Computed values

DFT (r2SCAN) run on wurtzite Al0.75Sc0.25N with Lu on 4.17% of the cation sites, stress-free, one quasi-random Al34Sc12Lu2N48 cell (remark: the same calculation in r2SCAN+rVV10 missed its lab check) finished: high-frequency relative permittivity ε_∞ perpendicular to c = 4.88, ion-clamped dielectric constant parallel to c = 5.07
CCSD(T)//ωB97X-D3(BJ) run on the gas-phase protolysis RuOF4 + HCl → RuOClF3 + HF (remark: the same calculation in ωB97M-V missed its lab check on transition metals' reaction enthalpies) finished: 298 K reaction enthalpy = -46.0 kJ mol⁻¹